DFT-r2SCAN run on K2Na3Pb in R-3m finished: σ_abs/V for a small spherical nanoparticle in water at λ = 400–700 nm = 51 μm²/μm³, σ_abs/V for a small spherical nanoparticle in water at λ = 700–1350 nm = 6.6 μm²/μm³
DFT-r2SCAN run on FePd6Cu in P4/mmm finished: σ_abs/V for a small spherical nanoparticle in water at λ = 400–700 nm = 14 μm²/μm³, σ_abs/V for a small spherical nanoparticle in water at λ = 700–1350 nm = 3.2 μm²/μm³
r²SCAN+rVV10 run on tetragonal Bi2Tl6Cs in P4/mmm finished: σ_abs/V for a small spherical nanoparticle in water at λ = 400–700 nm = 15 μm²/μm³, σ_abs/V for a small spherical nanoparticle in water at λ = 700–1350 nm = 5.6 μm²/μm³
DFT-r2SCAN run on hexagonal AlTiZr in P6_3/mmc finished: σ_abs/V for a small spherical nanoparticle in water at λ = 400–700 nm = 13 μm²/μm³, σ_abs/V for a small spherical nanoparticle in water at λ = 700–1350 nm = 4.7 μm²/μm³
DFT-r2SCAN run on monoclinic NiBaP in P2_1/c finished: σ_abs/V for a small spherical nanoparticle in water at λ = 400–700 nm = 20 μm²/μm³, σ_abs/V for a small spherical nanoparticle in water at λ = 700–1350 nm = 4.3 μm²/μm³
DFT-r2SCAN run on La3Pd7Ag2 in R-3m finished: σ_abs/V for a small spherical nanoparticle in water at λ = 400–700 nm = 15 μm²/μm³, σ_abs/V for a small spherical nanoparticle in water at λ = 700–1350 nm = 5.0 μm²/μm³
DFT-r2SCAN run on orthorhombic PtRhRuW in Pmmm finished: σ_abs/V for a small spherical nanoparticle in water at λ = 400–700 nm = 6.7 μm²/μm³, σ_abs/V for a small spherical nanoparticle in water at λ = 700–1350 nm = 2.5 μm²/μm³
DFT-r2SCAN run on orthorhombic Sc4BaO6 in Cmcm finished: σ_abs/V for a small spherical nanoparticle in water at λ = 400–700 nm = 17 μm²/μm³, σ_abs/V for a small spherical nanoparticle in water at λ = 700–1350 nm = 30 μm²/μm³
DFT-r2SCAN run on monoclinic AuCuPd2Ti in P2_1/m finished: σ_abs/V for a small spherical nanoparticle in water at λ = 400–700 nm = 9.1 μm²/μm³, σ_abs/V for a small spherical nanoparticle in water at λ = 700–1350 nm = 3.7 μm²/μm³
DFT-r2SCAN run on tetragonal Pt2LaGe3 in I4/mmm finished: σ_abs/V for a small spherical nanoparticle in water at λ = 400–700 nm = 16 μm²/μm³, σ_abs/V for a small spherical nanoparticle in water at λ = 700–1350 nm = 7.2 μm²/μm³
DFT-r2SCAN run on monoclinic CuRu2La2 in C2/c finished: σ_abs/V for a small spherical nanoparticle in water at λ = 400–700 nm = 11 μm²/μm³, σ_abs/V for a small spherical nanoparticle in water at λ = 700–1350 nm = 3.9 μm²/μm³
DFT-r2SCAN run on tetragonal RhZr8 in I4/mmm finished: σ_abs/V for a small spherical nanoparticle in water at λ = 400–700 nm = 17 μm²/μm³, σ_abs/V for a small spherical nanoparticle in water at λ = 700–1350 nm = 4.0 μm²/μm³
DFT-r2SCAN run on hexagonal InZnZr in P6_3/mmc finished: σ_abs/V for a small spherical nanoparticle in water at λ = 400–700 nm = 12 μm²/μm³, σ_abs/V for a small spherical nanoparticle in water at λ = 700–1350 nm = 5.2 μm²/μm³
DFT-r2SCAN run on orthorhombic Zn6RuMg5 in Cmmm finished: σ_abs/V for a small spherical nanoparticle in water at λ = 400–700 nm = 10 μm²/μm³, σ_abs/V for a small spherical nanoparticle in water at λ = 700–1350 nm = 3.6 μm²/μm³
r²SCAN+rVV10 run on monoclinic BiSb2 in C2/m finished: σ_abs/V for a small spherical nanoparticle in water at λ = 400–700 nm = 7.1 μm²/μm³, σ_abs/V for a small spherical nanoparticle in water at λ = 700–1350 nm = 1.8 μm²/μm³
DFT-r2SCAN run on tetragonal Ga4InIr3Ca2 in P-4m2 finished: σ_abs/V for a small spherical nanoparticle in water at λ = 400–700 nm = 20 μm²/μm³, σ_abs/V for a small spherical nanoparticle in water at λ = 700–1350 nm = 4.5 μm²/μm³
DFT-r2SCAN run on CaMg4Rh in Pmma finished: σ_abs/V for a small spherical nanoparticle in water at λ = 400–700 nm = 26 μm²/μm³, σ_abs/V for a small spherical nanoparticle in water at λ = 700–1350 nm = 4.1 μm²/μm³
DFT-r2SCAN run on cubic InNi4Sb12 in Im-3 finished: σ_abs/V for a small spherical nanoparticle in water at λ = 400–700 nm = 10 μm²/μm³, σ_abs/V for a small spherical nanoparticle in water at λ = 700–1350 nm = 4.3 μm²/μm³
DFT-r2SCAN run on tetragonal Ga4CoCa2Ge2 in I4/mmm finished: σ_abs/V for a small spherical nanoparticle in water at λ = 400–700 nm = 12 μm²/μm³, σ_abs/V for a small spherical nanoparticle in water at λ = 700–1350 nm = 4.5 μm²/μm³
DFT-r2SCAN run on orthorhombic Cu3Pt5 in Cmmm finished: σ_abs/V for a small spherical nanoparticle in water at λ = 400–700 nm = 15 μm²/μm³, σ_abs/V for a small spherical nanoparticle in water at λ = 700–1350 nm = 2.8 μm²/μm³
r²SCAN+rVV10 run on monoclinic BiBa2Te4 in C2/m finished: σ_abs/V for a small spherical nanoparticle in water at λ = 400–700 nm = 24 μm²/μm³, σ_abs/V for a small spherical nanoparticle in water at λ = 700–1350 nm = 6.3 μm²/μm³
DFT-r2SCAN run on tetragonal Zn3AgSc4 in P4/mmm finished: σ_abs/V for a small spherical nanoparticle in water at λ = 400–700 nm = 20 μm²/μm³, σ_abs/V for a small spherical nanoparticle in water at λ = 700–1350 nm = 8.1 μm²/μm³
r²SCAN+rVV10 run on tetragonal SnAg2SbSe4 in I4/mmm finished: σ_abs/V for a small spherical nanoparticle in water at λ = 400–700 nm = 21 μm²/μm³, σ_abs/V for a small spherical nanoparticle in water at λ = 700–1350 nm = 5.3 μm²/μm³
DFT-r2SCAN run on cubic InPdRhZr in F-43m finished: σ_abs/V for a small spherical nanoparticle in water at λ = 400–700 nm = 12 μm²/μm³, σ_abs/V for a small spherical nanoparticle in water at λ = 700–1350 nm = 9.2 μm²/μm³